Computed values

With DFT (r2SCAN), we obtain for NiCuZnAl [P4mm, #99] a density of states within about 0.4 eV of the Fermi energy of 0.339 states/eV per atom.
Calculations on an isolated sheet of ordered ZrSe₁.₅Te₀.₅ [Cc, #9] (1L) with HSE06+D3 yield a VBM depth below vacuum of 5.67 eV.